With DFT-PBEsol, we obtain for substitutional Mo on the Fe site (next to 3 Fe, 3 Ga and 6 Mn) in Mn5Fe5Ga2 in C2/m, No. 12 (10% Mo doping) (remark: doubtful) a D(E) averaged from about 0.4 eV below to about 0.4 eV above EF of 0.978 states/eV per atom, a degree of spin polarisation around EF of 7.80 %, a net μ_spin per cell of 14.45 Bohr magnetons and a largest local spin magnetic moment μ_spin of 1.862 Bohr magnetons.
Calculations on a neutral C vacancy in Nb2CP in P63/mmc (32-atom cell) with rev-vdW-DF2 yield a D(E) averaged from about 0.4 eV below to about 0.4 eV above EF of 0.328 states/eV per atom.
With DFT-PBEsol, we obtain for HfTi4MoN6 in C2/m, No. 12 a D(E) averaged from about 0.4 eV below to about 0.4 eV above EF of 0.396 states/eV per atom, a polycrystalline shear modulus in the Voigt-Reuss-Hill approximation of 181.2 GPa, an E_VRH of 451.5 GPa, a ν (Hill average) of 0.246, a polycrystalline longitudinal elastic wave velocity vl of 8.312 km s⁻¹ and a S-wave velocity of the polycrystalline material of 4.824 km s⁻¹.
With r2SCAN+SOC, we obtain for a neutral Ti vacancy in MgTi2Pd4Zn in R-3m, No. 166 (32-atom supercell) a D(E) averaged from about 0.4 eV below to about 0.4 eV above EF of 0.762 states/eV per atom.